| compound | space group | theory | remark | result |
|---|---|---|---|---|
| FeF6 | C2/c | r2SCAN+U+rVV10 | - | average spin moment m$_{s}$ per Fe site including the moments it induces 4 μ_B |
| triclinic VSb$_{4}$O$_{12}$ | P1 | r2SCAN+U | - | average spin moment m$_{s}$ per V site including the moments it induces 1 μ_B |
| tetragonal Ga$_{5}$Co$_{2}$Ti | I4/mmm | r²SCAN | - | average spin moment m$_{s}$ per Co site including the moments it induces 0.32 μ_B |
| monoclinic FeNa$_{3}$S$_{3}$ | P2$_{1}$/c | r²SCAN | - | average spin moment m$_{s}$ per Fe site including the moments it induces 4.65 μ_B |
| monoclinic MnCaGe$_{2}$O$_{7}$ | C2 | r2SCAN+U | - | average spin moment m$_{s}$ per Mn site including the moments it induces 3 μ_B |
| TlCrCl3 | Pnma | r2SCAN+U+rVV10 | - | average spin moment m$_{s}$ per Cr site including the moments it induces 4 μ_B |
| monoclinic TiCr$_{2}$Rb$_{2}$Se$_{6}$ | C2/m | r2SCAN+rVV10 | - | average spin moment m$_{s}$ per Cr site including the moments it induces 3 μ_B |
| rhombohedral MnK$_{3}$Cs$_{3}$Br$_{8}$ | R$\bar{3}$m | r2SCAN+U+rVV10 | - | average spin moment m$_{s}$ per Mn site including the moments it induces 5 μ_B |
| Y2CoRhGa | Imm2 | r²SCAN | - | average spin moment m$_{s}$ per Co site including the moments it induces 1.04 μ_B |
| triclinic GaNiO$_{3}$ | P$\bar{1}$ | r2SCAN+U | Some of its fitted couplings may be false, so none of these values can be relied on | average spin moment m$_{s}$ per Ni site including the moments it induces 1 μ_B |
| TlGdMnSe3 | Cmcm | r²SCAN | - | average spin moment m$_{s}$ per Gd site including the moments it induces 6.99 μ_B; average spin moment m$_{s}$ per Mn site including the moments it induces 4.85 μ_B |
| rhombohedral Cr$_{3}$Mg$_{2}$YS$_{8}$ | R$\bar{3}$m | r²SCAN | - | average spin moment m$_{s}$ per Cr site including the moments it induces 3 μ_B |
| rhombohedral Ti$_{3}$ScMg$_{2}$S$_{8}$ | R$\bar{3}$m | r²SCAN | - | average spin moment m$_{s}$ per Ti site including the moments it induces 0.99 μ_B |
| hexagonal FeMn$_{3}$O$_{8}$ | P6$_{3}$mc | r²SCAN | - | average spin moment m$_{s}$ per Mn site including the moments it induces 2.95 μ_B; average spin moment m$_{s}$ per Fe site including the moments it induces 3.86 μ_B |
| FrNiBr3 | P63/mmc | r2SCAN+U+rVV10 | - | average spin moment m$_{s}$ per Ni site including the moments it induces 2 μ_B |
| KVBrCl4 | C2/m | r2SCAN+U+rVV10 | Some of its fitted couplings may be false, so none of these values can be relied on | average spin moment m$_{s}$ per V site including the moments it induces 1 μ_B |